DFT results

## N_O defect near the interface between amorphous HfO2 and the amorphous In2O3 beneath it, z = 5.5 Å into amorphous In2O3, with z = 0 at interface 1
TASK results
remark: one site in one model; shallow levels aren't counted; includes a wider rearrangement of the stack; a lower state of another sort isn't counted
equilibrium trap charge state with EF at Ev of a-In2O3: 7 e
q at EF = E_CBM of amorphous In2O3: 4 e